Computed values

r2SCAN meta-GGA run on AlAs (F-43m), in uniaxial strain normal to (111), lateral lattice held finished: σ_true (tension, ε = 1.2%) = 1.81 GPa, σ_true (tension, ε = 3%) = 4.36 GPa, σ_true (tension, ε = 6%) = 8.14 GPa, σ_true (tension, ε = 9%) = 11.2 GPa, σ_true (tension, ε = 12%) = 13.4 GPa, σ_true (tension, ε = 15%) = 14.6 GPa
RPBE run on ZnO (P6_3mc, No. 186), wurtzite, uniaxial strain perpendicular to the (11-20) plane, in-plane lattice parameters fixed (remark: past the first instability in r2SCAN) finished: σ_true (tension, ε = 21%) = 19.8 GPa, σ_true (tension, ε = 24%) = 19.0 GPa
RPBE run on Co (P6_3/mmc, No. 194), pulled along [0001] under a steady isostatic pressure of 8 GPa, otherwise free to deform, stress and strain zeroed after pressurization (remark: past the first instability in PBEsol) finished: σ_true (tension, ε = 27.5%) = 40.1 GPa, σ_true (tension, ε = 30%) = 40.1 GPa, σ_true (tension, ε = 32.5%) = 40.1 GPa, σ_true (tension, ε = 35%) = 39.8 GPa, σ_true (tension, ε = 37.5%) = 39.3 GPa
DFT (PBEsol) run on Ru (P6_3/mmc, No. 194), stretched along [2-1-13], otherwise unconstrained (remark: past the first instability in r2SCAN) finished: σ_true (tension, ε = 7.5%) = 29.6 GPa, σ_true (tension, ε = 10%) = 33.2 GPa, σ_true (tension, ε = 11.3%) = 33.5 GPa, σ_true (tension, ε = 12.5%) = 33.3 GPa, σ_true (tension, ε = 13.1%) = 32.5 GPa, σ_true (tension, ε = 13.8%) = 31.2 GPa
r2SCAN meta-GGA run on ZnS (F-43m, No. 216), stretched along [100], otherwise unconstrained finished: σ_true (tension, ε = 1%) = 0.62 GPa, σ_true (tension, ε = 2.5%) = 1.57 GPa, σ_true (tension, ε = 5%) = 3.32 GPa, σ_true (tension, ε = 7.5%) = 5.19 GPa, σ_true (tension, ε = 10%) = 7.20 GPa, σ_true (tension, ε = 12.5%) = 9.29 GPa
r2SCAN meta-GGA run on Al3Nb (I4/mmm, No. 139), D0₂₂, uniaxial tension along [101], other stresses relaxed finished: σ_true (tension, ε = 1%) = 2.64 GPa, σ_true (tension, ε = 2.5%) = 6.26 GPa, σ_true (tension, ε = 5%) = 11.5 GPa, σ_true (tension, ε = 7.5%) = 15.7 GPa, σ_true (tension, ε = 10%) = 18.9 GPa, σ_true (tension, ε = 12.5%) = 21.1 GPa
r2SCAN meta-GGA run on Ni3Al (Pm-3m), L12 structure, in tension along [111], other stresses relaxed (remark: past the first instability in PBEsol) finished: σ_true (tension, ε = 12.5%) = 30.6 GPa, σ_true (tension, ε = 15%) = 33.2 GPa, σ_true (tension, ε = 17.5%) = 34.7 GPa, σ_true (tension, ε = 20%) = 35.4 GPa, σ_true (tension, ε = 22.5%) = 35.6 GPa, σ_true (tension, ε = 25%) = 35.2 GPa
RPBE run on RuSi (Pm-3m, No. 221), stretched along [211], otherwise unconstrained (remark: past the first instability in r2SCAN) finished: σ_true (tension, ε = 22.5%) = 19.8 GPa, σ_true (tension, ε = 25%) = 19.8 GPa, σ_true (tension, ε = 27.5%) = 19.7 GPa, σ_true (tension, ε = 30%) = 19.5 GPa, σ_true (tension, ε = 32.5%) = 17.7 GPa